Simulation summary

* ferroelectric orthorhombic HfO$_{2}$, Si–N defect pair ($\mathrm{Si_{Hf}}$–$\mathrm{N_{O}}$), charge -1, at a 4-fold site of O, C1 symmetry, atom: the defect's N, with 1 Si, 3 Hf and 2 O as neighbours: DFT (r2SCAN) (remark: the structure may be metastable in r2SCAN) single-atom spring constant k$_{max}$ along the stiffest direction with all other atoms clamped 28.9 eV/Å², self-force constant along the middle principal axis with the rest of the lattice frozen 14.9 eV/Å², lowest eigenvalue of the single-atom Hessian (all other atoms frozen) 11.8 eV/Å²
* Ge, O–N defect pair ($\mathrm{O_{i}}$–$\mathrm{N_{Ge}}$), at the measured lattice, charge -1, C1 symmetry, atom: the defect's O, with 2 Ge as neighbours: DFT (r2SCAN) single-atom spring constant k$_{max}$ along the stiffest direction with all other atoms clamped 37.0 eV/Å², self-force constant along the middle principal axis with the rest of the lattice frozen 7.20 eV/Å², lowest eigenvalue of the single-atom Hessian (all other atoms frozen) 1.03 eV/Å²